DFT results

LC-ωPBE-D3(BJ)/SMD//B3LYP-D4 predicts that wet-chemical Si-H bond oxidation by aqueous H2O2 in a SiH2(GeH3)-H cluster representing SiGe (extra explicit H2O: 3, etchant: 1 mol/L, reaction type: multistep oxidation) (remark: this method missed its lab check; the change with temperature is unreliable) has a log10 k (Eyring, per bond, k in s⁻¹, 80 °C, 1 M etchant) of -12.2. r²SCAN on r²SCAN+rVV10 geometries gives a surface O atom (bonded to Si, and to Si of the adsorbate; 0.8 Å below the adsorbate-free surface's top heavy atom) beside reacted Si(nPr)Cl3 (split into C3H7Cl2Si (on O) and Cl (on Si)) on dehydrated amorphous SiO2 with strained, exposed Si sites and 1.4 free OH/nm² (at a coverage of 0.69/nm²) (remark: one small patch, and a learned potential made the glass; the surface is metastable, as it has a lower form; other products may be lower) a Bader charge on O in the ground state of -1.62 e and a Bader charge on core-ionised O, counting the hole's positive charge of -0.92 e. r²SCAN gives a Ga atom (bonded to 4 O; 3.02 Å from the defect) at an O vacancy (charge 0; the missing O was bonded to 2 In and 1 Zn; nearest metals Zn at 1.6 Å, In at 1.9 Å, In at 2.5 Å, Ga at 3.0 Å and Ga at 3.5 Å) in amorphous InGaZnO4 with a low mass density of 4.75 g cm⁻³ (remark: not checked against measurements; a learned potential made the glass; with the core hole its sign may differ) an initial-state Ga 1s core-level shift (CLS) from the mean Ga binding energy in the defect-free film of 0.31 eV and an initial-state Ga 1s core-level shift (CLS) from the same atom's binding energy in the pristine structure of -0.03 eV. RPBE on r²SCAN geometries predicts that interstitial molybdenum diffusion in titanium disilicide in No. 70 (c > b > a) (remark: not checked against measurements) has a barrier to long-range 3D migration of 1.17 eV, a highest saddle-point energy along the Mo diffusion path relative to bulk Mo of 3.85 eV, a relative energy of the true interstitial configuration, referenced to the most stable configuration with the atom on a host site of 0.17 eV and a migration barrier for purely interstitial diffusion, without occupying a host lattice site of 1.01 eV. r²SCAN predicts that oxygen vacancy near the interface of (0001)-oriented Al0.25Ga0.75N with Al2O3 (1.1 Å into amorphous Al2O3 from interface 1, Ga face (0001) of Al0.25Ga0.75N against Al2O3, site bonded to 2 Al + 1 Ga) (remark: one site in one model; a metastable level in HSE06; the same calculation in HSE06 missed its lab check) has a +1/0 CTL relative to the Al0.25Ga0.75N VBM of 2.00 eV. HISS gives a Si dangling bond (backed by three O) near the interface of SiO2 on Si(001) (model 4) (3.8 Å into the amorphous SiO2 from interface 1, total charge 0, reaction: Si• + H2 → Si-H + H) (remark: one path at one site in one model; the same calculation in HSE06 missed its lab check) an initial-state energy, EIS, with the lone neutral dangling bond and H2 in the gas phase as the energy zero of 0.14 eV, a saddle-point energy relative to the neutral dangling bond and H2 at infinite separation of 0.55 eV, a final-state energy relative to the isolated neutral dangling bond and gas-phase H2 of 0.30 eV and an E(separated products) − E(separated reactants) of 0.19 eV. r²SCAN+rVV10 predicts that the reaction Si-H* + SiMe3Cl → Si-Cl* + SiHMe3 (ligand's swap with surface hydrogen) on 2×1-reconstructed Si(100) with each dimer atom terminated by one H (periodic surface cell, 1.18 nm²) (remark: the saddle covers only part of the step) has a d(Si–Cl) at the TS (bond formed) of 3.33 Å, a d(Si–H) at the TS (bond formed) of 1.65 Å, a TS bond length of the Si–H bond that is cleaved of 1.59 Å, a TS bond length of the Si–Cl bond that is cleaved of 2.84 Å and a lower bound on ν_imag at the transition state of 89 cm-1. r²SCAN predicts that an O atom (bonded to 1 In and 2 Ga at 1.87 to 2.12 Å) in amorphous indium gallium zinc oxide with an atomic ratio of In:Ga:Zn = 2:1:1 (quenched, defect-free, sample ID 2) (remark: such values missed their lab check; a learned potential made the glass) has a ¹⁷O C_Q of 5.09 MHz and a ηQ of 0.27. r²SCAN molecular dynamics gives one impact of a neutral 15 eV Ar atom on pristine ruthenium (0001) surface (incident along the normal, aimed at a point 0.1 Å from the middle of the widest gap between the top atoms, on a line that passes 1.46 Å from Ru at the top and 1.58 Å from Ru at the top, slab at 0 K) (remark: not checked against measurements; one trajectory, not a mean) a kinetic energy Ek of Ar after scattering from the surface of 4.43 eV, a scattered Ar energy normalized to its incident energy of 29.6 %, an angle between the outgoing direction of the reflected Ar and the surface normal of 0 ° and an angle between the incoming and outgoing velocity vectors of the reflected argon of 180 °. scalar-relativistic MP2 predicts that a neutral Hf atom interacting with a neutral Pb atom in vacuum (lowest electronic state found, relative to the separated-atom limit) (remark: not checked against measurements; lacks spin-orbit coupling, which matters here) has an interaction energy at a separation of 2 Å of 2.502 eV, an interaction energy at a separation of 2.2 Å of -0.963 eV and an interaction energy at a separation of 2.4 Å of -2.357 eV. RPBE on rescaled r²SCAN geometries gives a free-standing 0.63 nm thick (100) film of Mo in Im-3m (4 atomic layers, with 10.1 F atoms/nm² adsorbed in an ordered layer on the top face, 300 K, current along [001]) (remark: not checked against measurements) a ballistic conductance per unit width G/W of 6.97 G₀/nm, a ballistic Landauer conductance per cross-sectional area G/A of 0.851 ×10¹⁵ S/m², a conductance per unit cross section relative to bulk in the ballistic limit of 0.682 and a conductivity relative to bulk at the same constant relaxation time of 0.437. r²SCAN gives a Zn atom (bonded to 4 O; 3.74 Å from the defect) at an O vacancy (charge +2; the missing O was bonded to 2 Ga and 2 Zn; nearest metals Zn at 1.6 Å, Zn at 2.1 Å, Ga at 2.4 Å, Ga at 2.9 Å and Zn at 3.1 Å) in amorphous GaZnO_x (Ga/Zn = 1/2) (remark: such values missed their lab check; a learned potential made the glass; includes a lasting rearrangement of the glass) a zinc-67 quadrupolar coupling C_Q of 23.7 MHz and a ηQ of 0.51.